orthorhombic Mg2TaN3 (space group Cmc21)
functional: r²SCAN
mean Bader basin volume (Mg): 5.3 Å³
mean Bader basin volume (Ta): 11.8 Å³
mean Bader basin volume (N): 18.8 Å³

tetragonal V4Fe5Al (space group P4/mmm)
functional: r²SCAN
mean Bader basin volume (V): 10.3 Å³
mean Bader basin volume (Fe): 14.9 Å³
mean Bader basin volume (Al): 7.1 Å³

monoclinic Ag3Ga11 (space group Cm)
functional: r²SCAN
mean Bader basin volume (Ag): 20.3 Å³
mean Bader basin volume (Ga): 18.7 Å³

monoclinic Au6Zn2In (space group C2/m)
functional: r²SCAN
mean Bader basin volume (Au): 19.8 Å³
mean Bader basin volume (Zn): 11.6 Å³
mean Bader basin volume (In): 16.0 Å³

tetragonal Sc3SiN (space group P4/mbm)
functional: r²SCAN
mean Bader basin volume (Sc): 11.4 Å³
mean Bader basin volume (Si): 33.4 Å³
mean Bader basin volume (N): 14.1 Å³

orthorhombic Sr3VO6 (space group Cmc21)
functional: r²SCAN
mean Bader basin volume (Sr): 17.5 Å³
mean Bader basin volume (V): 7.7 Å³
mean Bader basin volume (O): 17.7 Å³

cubic Cs2Po (space group Fm-3m)
functional: r2SCAN+rVV10
mean Bader basin volume (Cs): 44.9 Å³
mean Bader basin volume (Po): 72.8 Å³

orthorhombic Ca3Pt4Ge4 (space group Immm)
functional: r²SCAN
mean Bader basin volume (Ca): 13.7 Å³
mean Bader basin volume (Pt): 26.0 Å³
mean Bader basin volume (Ge): 19.5 Å³

monoclinic Ti3Te3S (space group P21/m)
functional: r²SCAN
mean Bader basin volume (Ti): 11.1 Å³
mean Bader basin volume (Te): 34.3 Å³
mean Bader basin volume (S): 21.6 Å³

CoZnSb (space group Pnma)
functional: r²SCAN
mean Bader basin volume (Co): 12.6 Å³
mean Bader basin volume (Zn): 13.5 Å³
mean Bader basin volume (Sb): 23.7 Å³

PbTa2V2O11 (space group R-3m)
functional: r²SCAN
mean Bader basin volume (Pb): 21.2 Å³
mean Bader basin volume (Ta): 9.1 Å³
mean Bader basin volume (V): 7.7 Å³
mean Bader basin volume (O): 16.3 Å³

ThCr2Si2-type PrNi2As2
functional: r²SCAN
mean Bader basin volume (Pr): 19.8 Å³
mean Bader basin volume (Ni): 12.8 Å³
mean Bader basin volume (As): 19.5 Å³

tetragonal HfTaCu2Si4 (space group P4mm)
functional: r²SCAN
mean Bader basin volume (Hf): 13.3 Å³
mean Bader basin volume (Ta): 14.3 Å³
mean Bader basin volume (Cu): 11.8 Å³
mean Bader basin volume (Si): 16.1 Å³

orthorhombic Au3Zn5 (space group Cmmm)
functional: r²SCAN
mean Bader basin volume (Au): 20.3 Å³
mean Bader basin volume (Zn): 12.3 Å³

Sr2ZnO2BrCl (space group I4mm)
functional: r²SCAN
mean Bader basin volume (Sr): 17.1 Å³
mean Bader basin volume (Zn): 9.7 Å³
mean Bader basin volume (O): 13.3 Å³
mean Bader basin volume (Br): 34.4 Å³
mean Bader basin volume (Cl): 29.1 Å³

RbLi2BiI6 (space group R-3)
functional: r2SCAN+rVV10
mean Bader basin volume (Rb): 30.0 Å³
mean Bader basin volume (Li): 4.3 Å³
mean Bader basin volume (Bi): 24.1 Å³
mean Bader basin volume (I): 51.6 Å³

monoclinic Rh3Pd2B2 (space group C2/m)
functional: r²SCAN
mean Bader basin volume (Rh): 14.2 Å³
mean Bader basin volume (Pd): 14.7 Å³
mean Bader basin volume (B): 6.4 Å³

trigonal Cs2RbBi2Cl9 (space group P321)
functional: r2SCAN+rVV10
mean Bader basin volume (Cs): 38.9 Å³
mean Bader basin volume (Rb): 31.6 Å³
mean Bader basin volume (Bi): 19.9 Å³
mean Bader basin volume (Cl): 34.3 Å³

monoclinic Ba2CoPdO6 (space group C2/m)
functional: r2SCAN+U
mean Bader basin volume (Ba): 22.0 Å³
mean Bader basin volume (Co): 7.0 Å³
mean Bader basin volume (Pd): 10.4 Å³
mean Bader basin volume (O): 12.2 Å³

beta-Tl4CrI6
functional: r2SCAN+U+rVV10
mean Bader basin volume (Tl): 30.8 Å³
mean Bader basin volume (Cr): 14.2 Å³
mean Bader basin volume (I): 43.4 Å³

tetragonal MnFeCrSe4 (space group P4122)
functional: r²SCAN
mean Bader basin volume (Mn): 14.9 Å³
mean Bader basin volume (Fe): 11.2 Å³
mean Bader basin volume (Cr): 10.9 Å³
mean Bader basin volume (Se): 28.4 Å³

MgIn11 (space group P4/mmm)
functional: r²SCAN
mean Bader basin volume (Mg): 8.6 Å³
mean Bader basin volume (In): 27.2 Å³

rhombohedral Pd3Sn2Se2 (space group R-3m)
functional: r²SCAN
mean Bader basin volume (Pd): 17.9 Å³
mean Bader basin volume (Sn): 21.4 Å³
mean Bader basin volume (Se): 23.1 Å³

tetragonal PbO (space group I4/m)
functional: r2SCAN+rVV10
mean Bader basin volume (Pb): 28.6 Å³
mean Bader basin volume (O): 16.2 Å³

rhombohedral Ba2MgTe3O12 (space group R-3m)
functional: r²SCAN
mean Bader basin volume (Ba): 28.5 Å³
mean Bader basin volume (Mg): 4.5 Å³
mean Bader basin volume (Te): 8.5 Å³
mean Bader basin volume (O): 14.6 Å³

orthorhombic CeP2O7 (space group P212121)
functional: r²SCAN
mean Bader basin volume (Ce): 16.4 Å³
mean Bader basin volume (P): 2.8 Å³
mean Bader basin volume (O): 18.3 Å³

orthorhombic HfAgZn2 (space group Cmcm)
functional: r²SCAN
mean Bader basin volume (Hf): 16.0 Å³
mean Bader basin volume (Ag): 20.1 Å³
mean Bader basin volume (Zn): 15.4 Å³

triclinic Fe3Rh2Ir6 (space group P-1)
functional: r²SCAN
mean Bader basin volume (Fe): 9.6 Å³
mean Bader basin volume (Rh): 13.8 Å³
mean Bader basin volume (Ir): 15.6 Å³

Ca5PtGe2 (space group I4/mcm)
functional: r²SCAN
mean Bader basin volume (Ca): 16.4 Å³
mean Bader basin volume (Pt): 54.3 Å³
mean Bader basin volume (Ge): 37.7 Å³

triclinic Ca6Al3Si8N18 (space group P1)
functional: r²SCAN
mean Bader basin volume (Ca): 12.3 Å³
mean Bader basin volume (Al): 3.8 Å³
mean Bader basin volume (Si): 3.3 Å³
mean Bader basin volume (N): 16.9 Å³

hexagonal LaPt2B (space group P6222)
functional: r²SCAN
mean Bader basin volume (La): 19.3 Å³
mean Bader basin volume (Pt): 22.1 Å³
mean Bader basin volume (B): 7.5 Å³

monoclinic Hf2PtAs (space group P21/m)
functional: r²SCAN
mean Bader basin volume (Hf): 14.0 Å³
mean Bader basin volume (Pt): 25.3 Å³
mean Bader basin volume (As): 21.8 Å³